Within r²SCAN+rVV10, acetone adsorbed on dried amorphous SiO2, with strained, exposed Si and 1.4 free OH per nm² (coverage 0.69 per nm², reacted: its O on 1 Si, 1 of its C on 1 O, inserted into a surface bond, and in the surface 1 Si-O bond opened) (remark: this method missed its lab check; one small patch, and a learned potential made the glass; the surface is metastable, as it has a lower form; other products may be lower) is found to have an adsorption energy with surface reaction, referenced to the gas-phase molecule (exothermic negative) of -2.28 eV.

Within r²SCAN+rVV10, GaMe3 adsorbed on Ir(111), with a quarter layer of O in fcc hollows (2×2) (coverage 0.98 per nm², reacted: split into GaCH3 (on Ir) and 2 × CH3 (on Ir), 2 Ga-C bonds opened) (remark: not checked against measurements; other products may be lower) is found to have an adsorption energy with surface reaction, referenced to the gas-phase molecule (exothermic negative) of -3.36 eV.

O₂ on the Co(0001) surface covered by one monolayer of H occupying fcc threefold hollows (coverage 1.19 per nm², reacted: O2H (with H from the surface, on Co)) was studied in rev-vdW-DF2 (remark: not checked against measurements; other products may be lower), where its adsorption energy with surface reaction, referenced to the gas-phase molecule (exothermic negative) equals -1.02 eV.

SiMe2(NMe2)2 adsorbed on hydroxylated anatase TiO2(001), with 4.7 terminal OH per nm² (coverage 0.78 per nm², reacted: SiC6H19N2 (with H from the surface, unbound)) was studied in rev-vdW-DF2//r²SCAN+rVV10 (remark: not checked against measurements; the real surface's reconstruction is left out; other products may be lower), where its adsorption energy with surface reaction, referenced to the gas-phase molecule (exothermic negative) equals -1.32 eV.

NO adsorbed on Si(100)-(2×1), with one F on each dimer atom (coverage 0.85 per nm², reacted: its N on 2 Si, its O on 1 Si, inserted into a surface bond, and in the surface 2 Si-Si bonds opened) was studied in r²SCAN+rVV10 (remark: not checked against measurements; other products may be lower), where its adsorption energy with surface reaction, referenced to the gas-phase molecule (exothermic negative) equals -2.06 eV.

Within r²SCAN+rVV10, EtI adsorbed on bare θ-TaN(0001), ending in Ta (coverage 1.12 per nm², reacted: split into C2H4 (on Ta), I (on Ta) and H (on Ta), 1 C-H and 1 I-C bonds opened) (remark: this method missed its lab check; the surface is metastable, as it has a lower form; other products may be lower) is found to have an adsorption energy with surface reaction, referenced to the gas-phase molecule (exothermic negative) of -6.19 eV.

Within r²SCAN+rVV10, dicobalt hexacarbonyl tert-butylacetylene adsorbed on bare monoclinic ZrO2(-111) (coverage 0.75 per nm², reacted: 2 of its O on 1 Zr, 1 of its Co on 1 O, rearranged, and in the adsorbate 1 Co-C bond opened and 1 C-C and 1 Co-C bonds formed) (remark: not checked against measurements; other products may be lower) is found to have an adsorption energy with surface reaction, referenced to the gas-phase molecule (exothermic negative) of -2.07 eV.

HBr on the bare tungsten (110) surface (coverage 0.88 per nm², reacted: split into Br (on W) and H (on W), 1 Br-H bond opened) was studied in rev-vdW-DF2 (remark: the same calculation in r2SCAN+rVV10 missed its lab check; other products may be lower), where its adsorption energy with surface reaction, referenced to the gas-phase molecule (exothermic negative) equals -2.94 eV.

Within r²SCAN+rVV10, InMe3 adsorbed on hydroxylated wurtzite ZnO(0001), with 5.6 bridging OH per nm² (coverage 0.92 per nm², reacted: split into InC2H6 (on O) and CH3 (on Zn), 1 In-C bond opened) (remark: not checked against measurements; the slab has an unscreened polarization field; other products may be lower) is found to have an adsorption energy with surface reaction, referenced to the gas-phase molecule (exothermic negative) of -2.18 eV.

Ta(NMe2)5 adsorbed on Ru(0001), with a full layer of H in fcc hollows (coverage 0.99 per nm², reacted: TaC10H31N5 (with H from the surface, unbound)) was studied in rev-vdW-DF2 (remark: not checked against measurements; other products may be lower), where its adsorption energy with surface reaction, referenced to the gas-phase molecule (exothermic negative) equals -1.15 eV.

Within r²SCAN+rVV10, ZrCl₄ on clean β-Ga₂O₃(010) (coverage 0.73 per nm², reacted: split into ZrCl3 (on Ga and O) and Cl (on Ga), 1 Zr-Cl bond opened) (remark: not checked against measurements; the surface is metastable, as it has a lower form; other products may be lower) is found to have an adsorption energy with surface reaction, referenced to the gas-phase molecule (exothermic negative) of -4.47 eV.

SiCl₄ on bare germanium(111), (2×2) with adatoms and rest atoms (coverage 0.60 per nm², reacted: split into SiCl3 (on Ge) and Cl (on Ge), 1 Si-Cl bond opened) was studied in HSE06-D3//r²SCAN+rVV10 (remark: the same calculation in r2SCAN+rVV10 missed its lab check; other products may be lower), where its adsorption energy with surface reaction, referenced to the gas-phase molecule (exothermic negative) equals -1.87 eV.

SiMe3Cl adsorbed on fluorinated monoclinic HfO2(001), with 7.6 bridging F per nm² (coverage 0.95 per nm², reacted: split into SiC3H9 (on O) and Cl (on Hf), 1 Si-Cl bond opened) was studied in HSE06-D3//r²SCAN+rVV10 (remark: not checked against measurements; one of several forms of this termination; the surface is metastable, as it has a lower form; other products may be lower), where its adsorption energy with surface reaction, referenced to the gas-phase molecule (exothermic negative) equals -1.52 eV.

the SiH₂Cl₂/TiN(100) adsorption system with a bare substrate (coverage 0.86 per nm², reacted: split into SiH2Cl (on Ti) and Cl (on Ti), 1 Si-Cl bond opened) was studied in r²SCAN+rVV10 (remark: this method missed its lab check; other products may be lower), where its adsorption energy with surface reaction, referenced to the gas-phase molecule (exothermic negative) equals -1.94 eV.

Within rev-vdW-DF2, HBr on the bare molybdenum (110) surface (coverage 0.89 per nm², reacted: split into Br (on Mo) and H (on Mo), 1 Br-H bond opened) (remark: the same calculation in r2SCAN+rVV10 missed its lab check; other products may be lower) is found to have an adsorption energy with surface reaction, referenced to the gas-phase molecule (exothermic negative) of -3.08 eV.

TiCl₄ on clean Si₀.₅Ge₀.₅(100), p(2×2) reconstruction with asymmetric (buckled) dimers (coverage 0.82 per nm², reacted: split into TiCl3 (on Ge and Si) and Cl (on Si), 1 Ti-Cl bond opened) was studied in ωB97M-V//r²SCAN+rVV10 (remark: the same calculation in r2SCAN+rVV10 missed its lab check; one random arrangement of the alloy; other products may be lower), where its adsorption energy with surface reaction, referenced to the gas-phase molecule (exothermic negative) equals -2.22 eV.

Within r²SCAN+rVV10, acetic acid adsorbed on bare rutile SnO2(110) (coverage 0.78 per nm², reacted: split into C2H3O2 (on Sn) and H (on O), 1 O-H bond opened) (remark: depends on the slab's thickness; other products may be lower) is found to have an adsorption energy with surface reaction, referenced to the gas-phase molecule (exothermic negative) of -3.18 eV.

Within ωB97M-V//r²SCAN+rVV10, HBr adsorbed at the hydroxylated (111) facet of bixbyite-structured Y₂O₃ bearing 3.1 bridging OH groups per nm² (coverage 0.52 per nm², reacted: split into Br (on Y) and H (on O), 1 Br-H bond opened) (remark: not checked against measurements; other products may be lower) is found to have an adsorption energy with surface reaction, referenced to the gas-phase molecule (exothermic negative) of -3.14 eV.

Si₂Cl₆ on clean α-Al₂O₃(0001) (coverage 0.73 per nm², reacted: split into Si2Cl5 (on Al and O) and Cl (on Al), 2 Si-Cl bonds opened and 1 Si-Cl bond formed) was studied in HSE06-D3//r²SCAN+rVV10 (remark: not checked against measurements; other products may be lower), where its adsorption energy with surface reaction, referenced to the gas-phase molecule (exothermic negative) equals -3.58 eV.

Within rev-vdW-DF2//r²SCAN+rVV10, GaMe3 adsorbed on bare bixbyite In2O3(111) (coverage 0.56 per nm², reacted: split into GaC2H6 (on O) and CH3 (on O), 1 Ga-C bond opened) (remark: not checked against measurements; electrons probably enter the slab's conduction band, so it's sensitive to the cell and method; other products may be lower) is found to have an adsorption energy with surface reaction, referenced to the gas-phase molecule (exothermic negative) of -2.43 eV.

atomic Cl adsorbed on zinc-blende ZnS(110), with one H2S for each top Zn, a third of them split into SH and H (coverage 0.82 per nm², reacted: on 1 Zn, H2S came loose from the slab, and in the surface 1 S-Zn bond opened) was studied in rev-vdW-DF2//r²SCAN+rVV10 (remark: not checked against measurements; the surface is metastable, as it has a lower form; other products may be lower), where its adsorption energy with surface reaction, referenced to the gas-phase molecule (exothermic negative) equals -1.86 eV.

ZnMe2 adsorbed on bare Cu(111) (coverage 1.14 per nm², reacted: split into ZnCH3 (on Cu) and CH3 (on Cu), 1 Zn-C bond opened) was studied in r²SCAN+rVV10 (remark: this method missed its lab check), where its adsorption energy with surface reaction, referenced to the gas-phase molecule (exothermic negative) equals -1.37 eV.

MgCp2 adsorbed on bare Rh(111) (coverage 1.01 per nm², reacted: split into MgC5H5 (on Rh) and C5H5 (on Rh), 5 Mg-C bonds opened) was studied in r²SCAN+rVV10 (remark: this method missed its lab check; other products may be lower), where its adsorption energy with surface reaction, referenced to the gas-phase molecule (exothermic negative) equals -3.86 eV.

BuSH adsorbed on bare RuO2(110) (coverage 0.85 per nm², reacted: split into C4H9S (on Ru) and H (on O), 1 S-H bond opened) was studied in r²SCAN+rVV10 (remark: this method missed its lab check; the slab's magnetism is unchecked; the slab's magnetism is probably much exaggerated; other products may be lower), where its adsorption energy with surface reaction, referenced to the gas-phase molecule (exothermic negative) equals -2.79 eV.

an otherwise bare (001) surface of tetragonal β-Mo₂N-type W₂N with adsorbed HF (coverage 0.68 per nm², reacted: split into F (on W) and H (on W), 1 F-H bond opened) was studied in RPBE (remark: the same calculation in r2SCAN+rVV10 missed its lab check; the surface is metastable, as it has a lower form; other products may be lower), where its adsorption energy with surface reaction, referenced to the gas-phase molecule (exothermic negative) equals -2.13 eV.

SiMe3(NMe2) adsorbed on GaN(0001), with OH on three in four of the top Ga atoms and H2O on the rest (coverage 0.95 per nm², reacted: SiC5H16N (with H from the surface, unbound)) was studied in ωB97M-V//r²SCAN+rVV10 (remark: not checked against measurements; the slab has an unscreened polarization field; the surface is metastable, as it has a lower form; other products may be lower), where its adsorption energy with surface reaction, referenced to the gas-phase molecule (exothermic negative) equals -0.89 eV.